Simulation summary

Compound, System, Theory, Remark, Result
Mo(NH₃)(CO)(ad) → Mo(NH₂)(CO)(ad) + H(ad) on β-Mo₂N(001) (Mo/N-terminated), -, RPBE//rev-vdW-DF2, this method puts whole depositions too far uphill, reaction energy (each species adsorbed separately) -0.45 eV
bare Cu(111), "reaction Ru(EtCp)2 → C14H17Ru* + H* (by C-H scission; Ru(EtCp)2 = bis(ethylcyclopentadienyl)ruthenium) at a full inhibitor layer of ethanol (bound by EtOH → C2H5O* + ½ H2; 4.7 per nm²), 1.48 nm² cell", rev-vdW-DF2//r2SCAN+rVV10, "not checked against measurements; the inhibitors move aside, over an unknown barrier", reaction energy (from the separated reactants to the adsorbed products) 0.60 eV
the reaction BH2* → BH* + H* on Rh(111), -, optB88-vdW//rev-vdW-DF2, not checked against measurements, reaction energy (each species adsorbed separately) -0.18 eV
"Ge(100)-(2×1), with one Cl on each dimer atom", "etch step (*Ge)GeCl3 → *GeCl + GeCl2(g) (GeCl2 leaving; once the site has reacted with 2 HCl), 1.28 nm² cell", RPBE//r2SCAN+rVV10, not checked against measurements; includes the strain of a crowded layer, "reaction energy (to the adsorbed products, before desorption) -0.58 eV"